Simulation summary

WTiIr2Co4 (space group Amm2) / PBEsol / cell volume per atom: 12.3 Å^3/atom